First-principles data

Crystal, Space group, Case, Functional, Remark, on-site IFC of Zr (softest axis) [eV/Å²], on-site IFC of Zr (intermediate axis) [eV/Å²], Zr self-force constant along the stiffest principal axis [eV/Å²]
wurtzite AlN, P63mc, "Zr on Al's site, neutral, 1 unpaired electron", r²SCAN, the force constants are rough, 14.2, 15.8, 24.0
α-Al₂O₃, R-3c, "Zr(Al) center, in the q = +1 charge state", PBEsol, -, 23.0, 33.9, 33.9
GaN, -, "Zr(Ga) center, in the q = +1 charge state", HSE06, "from a small supercell, whose images affect the defect strongly", 24.4, 29.2, 29.2
bixbyite In₂O₃, Ia-3, "Zr(In) center, In site with C2 symmetry, charge state +1", PBEsol, -, 19.9, 21.4, 21.4
4H-SiC, P63mc, "Zr on C's site, 4H polytype, quasi-cubic (k) C site, charge +2, Zr relaxed off the site", PBEsol, "from a small supercell, whose images affect the defect strongly", 10.5, 20.3, 36.7
GaInZnO₄, R3m, "Zr(Zn) center, modeled as ordered, charge state q = +2", r²SCAN, -, 28.6, 29.0, 29.0